{"formula": "non-crystalline In-Ga oxide of metal composition In:Ga = 1:5", "case": "O atom (bonded to 1 In and 2 Ga at 1.80 to 2.17 Å), sample 4, generated by quenching, no defect introduced", "xc": "DFT-r2SCAN", "remark": "such values missed their lab check; a learned potential made the glass", "¹⁷O C_Q [MHz]": -4.60, "electric-field-gradient (EFG) asymmetry η": 0.85}
{"formula": "4H-SiC", "sg": "P63mc", "case": "Ta on C's site, 4H polytype, quasi-cubic (k) C site, charge +3, Ta relaxed off the site, like an interstitial beside a vacancy, no free-carrier scattering, 1e20 defects/cm³", "xc": "HSE06 (partly with r2SCAN force constants) + T-matrix and Boltzmann transport", "remark": "the same calculation in r2SCAN missed its lab check on dopants that give free carriers; the defect's scattering is probably a little low; from a small supercell, whose images affect the defect strongly", "in-plane (⊥ c) lattice thermal conductivity at 300 K [W/mK]": 98.1, "c-axis lattice thermal conductivity κL at 300 K [W/mK]": 92.8}
{"formula": "polar orthorhombic (Pca21) HfO2 with Sc on 12.5% of the cation sites and compensating vacancies on 3.12% of the O sites", "case": "(111) film at +2% biaxial strain, one quasi-random Hf28Sc4O62 cell, uniform polarization reversal with oxygen crossing the cation planes, through Pbcm", "xc": "DFT-PBEsol", "remark": "not checked against measurements", "barrier height for polarization switching [meV per formula unit]": 155.3, "energy difference between the reversed and initial states at fixed dopant positions [meV per formula unit]": 1.1, "ferroelectric polarization Ps along c, half of the total reversal 2P_s [μC/cm²]": 67.1}
{"formula": "amorphous In-Ga-Zn oxide (In:Ga:Zn = 3:1:2)", "case": "In atom (bonded to 5 O; 2.50 Å from the defect) at an O vacancy (charge +2; the missing O was bonded to 3 In; nearest metals In at 2.5 Å, In at 2.6 Å, In at 3.0 Å, Zn at 3.2 Å and Zn at 3.4 Å)", "xc": "DFT-r2SCAN", "remark": "not checked against measurements; a learned potential made the glass; without the cell's charged background, about 0.2 eV higher per unit of positive charge; with the core hole its sign may differ", "initial-state chemical shift of the In 1s binding energy from its mean in the defect-free film [eV]": 0.18, "In 1s binding energy shift without final-state effects, relative to the same atom in the absence of the defect [eV]": 0.03}
{"formula": "m-ZrO₂", "case": "(C_O–Mg_Zr) defect complex, charge 0, at a 3-fold site of O, C1 symmetry, local vibrational mode: the only one, mainly a stretch of O-C", "xc": "RPBE at r2SCAN's lattice", "remark": "its lab check passed, but had no case like this", "harmonic vibrational frequency [1/cm]": 1237}
{"formula": "a Si dangling bond (backed by two Si and one Ge) with B in place of the Si near the interface of SiO2 on Si0.5Ge0.5(001) strained to Si", "case": "0.8 Å into the Si0.5Ge0.5 from interface 2", "xc": "HISS", "remark": "one site in one model; not checked against measurements", "passivation reaction energy (negative if exothermic) exchanging atoms with α-rhombohedral B and Si (Fermi level at mid-gap of Si0.5Ge0.5) [eV]": 0.86}
{"formula": "AlN in the NaCl (B1) structure containing 12.5% indium and 12.5% yttrium on the metal sites", "case": "σ = 0, single SQS configuration, Al₃₆In₆Y₆N₄₈", "xc": "DFT-r2SCAN", "remark": "the same calculation in r2SCAN+rVV10 missed its lab check", "relative energy (wurtzite phase = 0) [meV per formula unit]": 446.2}
{"formula": "oxidation of the Si-Si bond in the silicon cluster model Si(OH)₃-SiH₂SiH₃ by H₂O₂ in aqueous solution", "case": "1 M etchant, +3 explicit H2O, multi-step oxidation", "xc": "ωB97M-V/SMD//B3LYP-D4", "remark": "this method missed its lab check", "ΔE‡_elec(gas) contribution to ΔG‡ (25 °C) [kJ/mol]": -18.4, "continuum solvation contribution to ΔG‡ at 25 °C [kJ/mol]": 61.4, "zero-point component ΔE_ZPE of the Gibbs activation energy at 25 °C [kJ/mol]": 7.1, "thermal enthalpy contribution to the Gibbs free energy of activation at 25 °C [kJ/mol]": -4.9, "−TΔS‡ at 25 °C [kJ/mol]": 62.2}
{"formula": "aqueous cleavage of the Si-O bond of SiH-O at a corner of the cage Si4O6, whose other corners bear H (a cluster model of hydrogen silsesquioxane) by F⁻", "case": "associative pathway, 3 additional explicit waters, etchant concentration 1 mol/L", "xc": "LC-ωPBE-D3(BJ)/SMD//B3LYP-D4", "remark": "this method missed its lab check; the change with temperature is unreliable; rough, as its top isn't a saddle", "log10 of the pseudo-first-order Eyring rate constant per bond in s⁻¹ at 80 °C and 1 mol/L etchant": 5.3}
{"formula": "gaseous Sb(OMe)3", "case": "name: trimethoxoantimony", "xc": "G0W0@ωB97X-D3(BJ)//ωB97X-D3(BJ)", "ionization energy of occupied level 1, counted from the highest, degenerate levels grouped [eV]": 10.1}
{"formula": "fluorinated α-Al2O3(0001), with 10.2 F per nm²", "case": "reaction Al(NMe3)2* + 3 F* → Al vacancy + AlF3(NMe3)2(g) at a top Al atom (originally bonded to 3 F and 3 O), in a rebuilt form of the surface, 1.37 nm² cell", "xc": "RPBE//r2SCAN+rVV10", "remark": "not checked against measurements; a state may be metastable; the surface has many rebuilt forms, and lower ones may exist", "desorption energy (E_des) of the etch product [eV]": 1.45}
{"formula": "HBr-induced splitting of In(OH)₂(H₂O)-OIn(OH)₂(H₂O) (In₂O₃ model cluster) at its In–O bond under aqueous conditions", "case": "microsolvated by 3 additional H2O, c(preassociated etchant) = 1 mol/L, entering ligand first adds to the metal center", "xc": "ωB97M-V/C-PCM//B3LYP-D4", "remark": "this method missed its lab check; includes the metal's uptake of water; the metal may hold too few waters; forms with a further bridge, which can be much lower, were left out", "free energy of the pre-reaction complex with respect to the isolated reactants at 25 °C [kJ/mol]": -129.4}
{"formula": "reaction Ir(CH2CHCHCH2)(Cp)* → Ir(CH2CHCHCH2)* + (Cp)* on Ir(111) precovered with 1.9 (Cp) per nm²", "case": "A = 1.61 nm²", "xc": "harmonic transition-state theory on r2SCAN+rVV10//rev-vdW-DF2", "remark": "the same calculation in rev-vdW-DF2 missed its lab check on clean surfaces' barriers; the layer has a lower arrangement that the search missed; any barrier to entering the layer is left out; DFT didn't follow the whole path; may be too fast, as any rise to the separated fragments isn't counted", "common logarithm of the reaction probability per surface collision from the gas phase at 300 °C, layer blocking not included": -4.0}
{"formula": "the reaction 13/5 Ti5Si3(s) + SiH2Cl2(g) → 11/5 Ti5Si4(s) + TiCl2(s) + TiH2(s)", "xc": "optB88-vdW//rev-vdW-DF2", "remark": "not checked against measurements", "ΔE_rxn (electronic) [eV]": -3.49, "Gibbs free energy of reaction at 200 °C and 1 bar partial pressure of each gas [eV]": -2.29, "Gibbs free energy of reaction at 300 °C and 1 bar partial pressure of each gas [eV]": -2.06, "Gibbs free energy of reaction at 400 °C and 1 bar partial pressure of each gas [eV]": -1.82}
{"formula": "single H substituting for one O in amorphous In–Si oxide of composition In:Si = 5:1", "case": "chemical potentials from (1/2)O₂ and (1/2)H₂, EF at the CB edge, mean value for 5 sites with 2 In/1 Si coordination", "xc": "DFT-HSE06", "remark": "a learned potential made the glass; not checked against measurements", "E_form, charge state +1 [eV]": 3.24}
{"formula": "P on Si's site with added H near the interface of HfO2 on Si(001)", "case": "8.5 Å into the Si from interface 1, the upper (001) face of Si against HfO2", "xc": "DFT-HSE06", "remark": "one site in one model; the passivant doesn't stay bonded at the defect", "net spin magnetic moment in charge state 0 [μB]": 0.00}
{"formula": "bare Cu(100)", "case": "N atom (in H8NSi3; bonded to 3 Si, and to Cu of the surface) of reacted trisilylamine (split into H8NSi3 (on Cu) and H (on Cu)), coverage 0.99 per nm²", "xc": "RPBE ΔSCF on r2SCAN+rVV10 geometries", "remark": "not checked against measurements; other products may be lower", "N 1s BE shift from N with 3 bonded Si neighbors in SiH₃(NSi₂H₆) vapor (WF of the adsorbate-free surface added) [eV]": -1.56}
{"formula": "Si vacancy near the Al₂O₃/4H-SiC(0001) interface", "case": "within the 4H-SiC layer, 4.0 Å from its C-polar (000-1) face adjoining Al₂O₃ at interface 2, site bonded to 4 C", "xc": "DFT-HSE06", "remark": "one site in one model; the defect moves or rebonds away from this site; this method missed its lab check", "isotropic C-13 hyperfine coupling of the atom with the most spin at charge state +1 [MHz]": 122.7}
{"formula": "pristine (110) facet of Mo", "case": "ordered monolayer of the carboxylic acid C12H22O2 (R-COOH → RCOO* + ½ H2, R = undec-10-enyl), molecules packed at 3.58 per nm², 1 to a cell", "xc": "r2SCAN+rVV10 on rev-vdW-DF2 geometries", "remark": "this kind of calculation missed its lab check; such changes were mostly too negative; a carboxylate has bent over, and binds through its carbon too", "work function change upon coating [eV]": -0.65}
{"formula": "the reaction Al(CH3)F* → Al(CH3)* + F* on Al-terminated Ni2Al3(10-11)", "xc": "optB88-vdW//rev-vdW-DF2", "remark": "the same calculation in rev-vdW-DF2 missed its lab check", "Ea from the adsorbed reactant [eV]": 0.34}
{"formula": "HfS₂, P-3m1 phase, with 2.08% of Hf replaced by V (3.1 × 10^20 cm^-3)", "case": "layered bulk, neutral dopants in a periodic supercell, undoped r2SCAN+rVV10 lattice parameters, without SOC", "xc": "LAK on r2SCAN+rVV10 geometries", "remark": "not checked against measurements", "shift upon doping of the lowest component of the split minority-spin CBM [eV]": -0.264, "minority-spin CB edge spectral weight in the lowest split component [%]": 12, "doping-induced shift of the second-lowest level of the split conduction band edge (minority spin) [eV]": 0.020, "spectral weight of the 2nd-lowest sublevel of the split CB edge for minority spin [%]": 83}
{"formula": "a-SiO₂ with an areal Si-CH₃ density of 4.1 per nm²", "case": "one impact of a neutral 15 eV Ar atom, perpendicular incidence, aimed 0.1 Å off the highest Si atom, path 1.28 Å from H (1.7 Å above the top) and 1.40 Å from C (0.8 Å above the top), substrate at 0 K, depths from the host's highest atom, positive downward, negative above", "xc": "r2SCAN molecular dynamics", "remark": "the total energy wasn't well conserved; one trajectory, not a mean; a learned potential made the glass", "kinetic energy of the substrate at t = 46.3 fs [eV]": 4.35, "kinetic energy of the substrate at t = 68.8 fs [eV]": 5.91, "kinetic energy of the substrate at t = 86.8 fs [eV]": 7.07, "kinetic energy of the substrate at t = 104.5 fs [eV]": 6.04, "kinetic energy of the substrate at t = 139 fs [eV]": 5.60, "kinetic energy of the substrate at t = 155.5 fs [eV]": 4.87}
{"formula": "a-ZrO₂/a-Al₂O₃ stack", "case": "Zr atom (bonded to 6 O at 2.02 to 2.27 Å; 4.2 Å from the defect's centre; 4.9 Å into the amorphous ZrO2 from the interface) at interstitial H (charge +1; 2.4 Å into the amorphous ZrO2 from the interface) in a stack", "xc": "HSE06 ΔSCF", "remark": "atoms' shifts narrowly missed their lab check; one small model of the interface", "Zr 3d core-level shift relative to the same atom in the defect-free structure [eV]": 0.14}
{"formula": "TaSi2", "sg": "P6222", "case": "P trapped at a vacancy of Si, P next to 5 Ta and 7 Si", "xc": "DFT-r2SCAN", "remark": "not checked against measurements", "interstitial P–vacancy binding energy without zero-point correction (positive = attractive) [eV]": 6.00, "interstitial P–vacancy binding energy including zero-point energy (positive = attractive) [eV]": 6.02}